DFT results

crystal, space group, functional, B/G, v_l [km s⁻¹], transverse sound velocity [km s⁻¹], average speed of sound [km s⁻¹], Debye temperature T_D [K], κ_min [W m-1 K-1]
KErO2, No. 166, DFT-r2SCAN, 1.61, 5.21, 3.04, 3.37, 402, 1.0
Cu4O(AsO4)2, P-1, DFT-r2SCAN, 1.97, 5.00, 2.75, 3.07, 398, 1.1